First-principles data

r2SCAN run on BAs (F-43m) with C on 3.12% of the As sites (1.1×10²¹ cm⁻³), periodic array of neutral dopants, at the undoped r2SCAN lattice, no spin-orbit coupling (remark: the same calculation in HSE06 missed its lab check) finished: calculated change in the band gap on doping (between the host-like band edges) = -0.004 eV
r2SCAN+rVV10//rev-vdW-DF2 run on CH3CHO/Ir(100) (remark: the same calculation in rev-vdW-DF2 missed its lab check on binding energies; some starts fell apart, so it may be short-lived) finished: harmonic free energy of adsorption at 10 Pa (200 °C) = -0.08 eV, harmonic free energy of adsorption at 10 Pa (300 °C) = 0.19 eV, harmonic free energy of adsorption at 10 Pa (400 °C) = 0.46 eV
r2SCAN + harmonic transition-state theory run on •Si≡O3 defect near the interface of SiO2 on Si-strained Si0.75Ge0.25(110), 4.3 Å into the amorphous SiO2 from interface 2, total charge 0, reaction: Si-Cl + H2O → Si-OH + HCl (remark: one path at one site in one model; an end point may not be fully relaxed; only H's modes are counted, with one too many at the saddle; no tunnelling; not checked against measurements) finished: kinetic isotope effect on the forward rate, hydrogen over deuterium (at 125 °C) = 1.3, kinetic isotope effect on the forward rate, hydrogen over deuterium (at 400 °C) = 1.2, kinetic isotope effect on the reverse rate, hydrogen over deuterium (at 125 °C) = 0.6, kinetic isotope effect on the reverse rate, hydrogen over deuterium (at 400 °C) = 0.8
r2SCAN run on Lu2Ni2Al (Immm) (remark: not checked against measurements) finished: ballistic conductance per area (across the (111) plane) = 0.601 ×10¹⁵ S/m², ballistic conductance per area (mean over all planes) = 0.554 ×10¹⁵ S/m²